First-principles data

Zn3PtY2 [Pmm2], neutral Zn vacancy (next to 3 Zn), supercell size: 24 atoms, reference: pure elements; PET-OMat-S (machine-learned potential); energy of formation: 1.32 eV
TaBiBa2O6 [R-3], Zr substituting for Ta, on 1 of 4 sublattice sites; r2SCAN meta-GGA; substitutional energy: 0.59 eV
triclinic iridium ditelluride [P-1], As substituting for Te (site 3 of 5), on 1 of 30 sublattice sites; TM (remark: doubtful: it includes the strain energy of another functional's geometry); substitutional energy: 0.34 eV
In4Rh6TiHf [Amm2]; r2SCAN+rVV10 (remark: doubtful: it includes the strain energy of another functional's geometry); formation enthalpy: -0.71 eV atom⁻¹
NbTa3P4 [Imm2], (100) surface, 8.2 Å slab; r2SCAN meta-GGA; average nearest-neighbour interatomic distance: 2.483 Å; slab thickness between the outermost nuclei: 6.816 Å; shortest nearest-neighbor distance: 2.447 Å
OsCrTlO6 [P312], (11-20) surface, 10.2 Å slab; EV93; net magnetization: 0.22 μ_B/atom
Hf2VS4Te2 [C2/m], sheet, 2 layers; rVV10; net magnetization: 0.17 μ_B/atom
LaPd9In2 [P4/mmm], Ga substituting for In, 1 in 4; TM (remark: doubtful: it includes the strain energy of another functional's geometry); substitutional energy: 0.05 eV